Simulation summary

Crystal	Symmetry	System	Theory	Remark	Result
non-crystalline In–Ga–Zn oxide with [In]:[Ga]:[Zn] = 3:2:1	-	O atom (bonded to 1 In, 2 Ga and 1 Zn; 3.46 Å from the defect) at an O vacancy (charge 0; the missing O was bonded to 1 In and 2 Ga; nearest metals In at 1.7 Å, Ga at 1.8 Å, Ga at 2.6 Å, Ga at 3.1 Å and In at 3.8 Å)	r²SCAN	such values missed their lab check; a learned potential made the glass	nuclear quadrupole coupling constant C_Q of ¹⁷O -2.14 MHz; asymmetry parameter η of the electric field gradient tensor 0.79
hydroxylated hexagonal La2O3(0001), with 10.0 OH per nm²	-	band of the bend of OH bonded to Hf and two La (the 3rd highest in wavenumber of 3 such; one mode per cell) at the reacting site before the step O-H* + O-HfCl3* → (O)2HfCl2* + HCl (earlier: HfCl4 binds at O-H and loses Cl as HCl), 1.2 nm² cell	r²SCAN+rVV10	such values missed their lab check in r2SCAN+rVV10; one of several forms of this termination	harmonic wavenumber 742 1/cm; harmonic freq. (deuterated, H → D) 545 1/cm
Ga-site-doped GaP (F-43m) with 7.7×10²⁰ Zn atoms per cm³ (3.12% of that sublattice)	-	regularly spaced neutral dopants, constrained to the pristine r2SCAN cell, no SO coupling	r²SCAN	not checked against measurements	depth of the Fermi level below the VBM 0.208 eV; conduction band edge energy measured from the Fermi level 2.030 eV
CH2CHCCH2 adsorbed on the Rh(211) surface precovered with 5.6 × 10^14 O atoms/cm²	-	lateral cell area: 1.07 nm²	r²SCAN+rVV10//rev-vdW-DF2	the same calculation in rev-vdW-DF2 missed its lab check on clean surfaces; the layer rearranges into a higher form than its reference, and a lower one may exist; the search may have missed a lower arrangement of the layer; the slab's lower magnetic state isn't used	formation energy relative to CH4(g) and H2(g) 3.80 eV; adsorption energy relative to that on the clean surface (positive = destabilized) 0.62 eV
Ru(0001), with a full layer of H in fcc hollows	-	recoil ejection of Ru from the surface, single MD trajectory, 8.639 eV outward normal recoil of Ru (9 Ru-Ru, 3 Ru-H surface bonds, depth 1.04 Å below the top atom), cell area 1.01 nm², 0 K	r²SCAN molecular dynamics	-	instantaneous restoring force experienced by Ru at time 13.99 fs 2.92 eV/Å; instantaneous restoring force experienced by Ru at time 27.19 fs 2.35 eV/Å; instantaneous restoring force experienced by Ru at time 42.59 fs 2.40 eV/Å; instantaneous restoring force experienced by Ru at time 57.99 fs 2.54 eV/Å; instantaneous restoring force experienced by Ru at time 77.79 fs 2.78 eV/Å; instantaneous restoring force experienced by Ru at time 104.19 fs 1.88 eV/Å
Ag-doped m-Hf0.5Zr0.5O2 (P21/c), 6.25 cat% Ag, with 4.69% compensating O vacancies	-	zero stress, one Hf15Zr15Ag2O61 special quasirandom structure (SQS)	r²SCAN+rVV10	-	monoclinic β angle 99.2 deg; crystal volume per cation-sublattice site 34.81 Å3
short-circuited Mo(110)/wurtzite Al0.67Sc0.33N(0001)/Mo(110) capacitor	-	8 cation planes thick, ordered alloy with zigzag chains of the rarer cation, bcc Mo strained to fit the film, single domain, with In in place of all the outermost cations at its top interface, polarized toward the top interface	LDA on r²SCAN+rVV10 geometries	not checked against measurements; an interface reacted	change in electron barrier height at the top interface relative to the stoichiometric interface -0.30 eV
Ni2Al3	P-3m1	Ta migration by the vacancy mechanism, on Al's site, paired with a vacancy of Al	RPBE on r²SCAN geometries	not checked against measurements	vacancy–solute binding energy, positive for attraction 0.18 eV
orthorhombic molybdenum nitride (MoN)	Pnma, no. 62	Bi diffusion via vacancies, Mo-site substitution plus Mo vacancy, b < c < a cell convention, element-rich limits at the elemental phases or spontaneous vacancy onset, ignoring other compounds	RPBE on r²SCAN geometries	the same calculation in r2SCAN missed its lab check; the perfect host can distort, which makes this less sure; a structure wasn't relaxed in its final electronic state; diffusion in real samples may be far faster	Q with thermal equilibrium vacancies (Mo-rich limit) 2.35 eV; Q with thermal equilibrium vacancies (N-rich limit) 1.91 eV
diffusion of the pair of substitutional Cl and a vacancy on Al sites along the Σ5 (310)[001] symmetric tilt grain boundary in L12 Al3Sc	-	-	RPBE	not checked against measurements; may depend on the cell's width	migration barrier along [1-30] 2.14 eV; lowest activation energy for migration along the boundary minus that in the bulk -0.09 eV; migration barrier in the easiest direction minus the bulk's, plus the segregation energy -2.20 eV
cubic Au	Fm-3m, no. 225	F_i, ground-state configuration, F adjacent to 4 Au	r²SCAN	-	F LVM energy (lowest of 3 modes, fixed host) 34 meV; F vibrational energy ħω (middle of three modes, frozen host lattice) 34 meV; highest F vibrational frequency ħω in the rigid-lattice approximation 34 meV
hexagonal titanium aluminum carbide (Ti2AlC)	P63/mmc, no. 194	Al-site vanadium	PBEsol on r²SCAN geometries	not checked against measurements	solution energy of V relative to bulk V and bulk Al 2.16 eV
B-Nb2O5	C2/c, no. 15	Br_O, Wyckoff 4e, CN = 2 (Nb), ⟨d⟩ = 1.93 Å, μ = μ(pure element) for each species	rev-vdW-DF2 with HSE06 band edges	not checked against measurements	defect formation energy at mid-gap 2.82 eV; stable charge state q at midgap EF 1 e
tetragonal titanium aluminum nitride (TiAlN2)	I41/amd, no. 141	Br at a vacancy trap on the N sublattice	RPBE on rescaled r²SCAN geometries	not checked against measurements; the small cell strains the interstitial, raising its energy	log10 of the vacancy-to-host-atom ratio at which half of the bromine is trapped at 100 °C -74.2; log10 of the vacancy-to-host-atom ratio at which half of the bromine is trapped at 400 °C -41.0; log10 of the vacancy-to-host-atom ratio at which half of the bromine is trapped at 800 °C -25.6
O diffusion into the Si-terminated Mo3Si(110) surface	-	O coverage 10.3 nm⁻² (7 per cell), least strongly bound atom, lowest-energy adsorption site → lowest-energy subsurface site (depth ≤ 2.15 Å), others stay on the surface	RPBE on rescaled rev-vdW-DF2 geometries	not checked against measurements	overall energy barrier without zero-point correction 2.10 eV
bare Al(111)	-	F atom (bonded to C; one of 6 alike) of intact adsorbed hexafluoroacetylacetone (enol), coverage 0.91 per nm²	r²SCAN+rVV10	-	d_F-C 1.34 Å; height z (z = 0 at the top heavy atom of the adsorbate-free surface) 4.8 Å